* CaCu2O4 (I41/a), -3% biaxial strain in the (001) plane: r2SCAN meta-GGA (remark: doubtful) hole mass (harmonic mean over directions) 3.795 m_e
* In5AlN6 (P31m): DFT (PBEsol) (remark: doubtful: the gap is so narrow that the bands may be inverted) hole mass (harmonic mean over directions) 0.125 m_e
* molybdenum tin sulfide Mo₃SnS₈ (P6̄m2), +1% isotropic strain within the (0001) plane: GFN1-xTB (tight binding) calculated band gap 0.49 eV
* PZT 50/50 (P4/mmm): SevenNet-0 (machine-learned potential) (remark: without LO-TO splitting) highest zone-center phonon frequency 713 cm-1
* barium hafnium zirconium oxide Ba₂HfZrO₆ (P4/mmm): DFT-LDA volume 14.1 Å³/atom
* lead titanium tin oxide Pb₃Ti₂SnO₉ (P4/mmm), at a pressure of 12 GPa: DFT (PBEsol) (remark: doubtful) hole mass (harmonic mean over directions) 0.430 m_e
* hafnium zirconium sulfide HfZrS₄ (P3̄m1), uniaxial [11̄00] strain of -0.8%: DFT-LDA hole mass (harmonic mean over directions) 0.603 m_e
* half-Heusler NiZnSb, uniaxial [111] strain of +1%: DFT-LDA density of states within about 0.2 eV of the Fermi level 0.374 states/eV per atom, mean Fermi velocity 8.407 10⁵ m/s
* zincblende SnGe: GFN1-xTB (tight binding) shear modulus (Hill average) 22.25 GPa, Young's modulus (Hill average) 59.92 GPa, elastic constant C11 86.25 GPa, elastic constant C12 54.35 GPa, elastic constant C44 27.81 GPa
* potassium rubidium manganese oxide KRbMn₂O₃ (R3̄m): CHGNet 0.3.0 (machine-learned potential) (remark: not the ground state) elastic constant C44 4.60 GPa, Poisson's ratio (Hill average) 0.274, longitudinal speed of sound in a polycrystal 2.945 km/s, transverse speed of sound in a polycrystal 1.643 km/s, elastic Debye temperature 181.9 K
* silver indium tin oxide AgInSnO₄ (Pmc2₁): DFT (PBEsol) (remark: doubtful: it includes the strain energy of another functional's geometry) formation energy -1.28 eV/atom
* calcium gallium arsenide Ca₅Ga₂As₆ (Pbam), +2.4% isotropic strain within the (100) plane: r2SCAN meta-GGA longest distance from Ga to its first shell of neighbours 2.703 Å, strain normal to the (100) plane -0.906 %
* Ba3PSb (Pmm2): PET-OMAD-S (machine-learned potential) formation energy -0.82 eV/atom
* SrGaGeH (P3m1), -2% isotropic strain within the (101̄0) plane: DFT (PBE) energy relative to the unstrained cell 5.747 meV/atom, mean in-plane stress, positive in tension -2.118 GPa
* ZrHfCN (P4/mmm): MS2 calculated band gap 0.00 eV
* La16Fe4Al9 (Amm2): DFT (PBE) volume 26.6 Å³/atom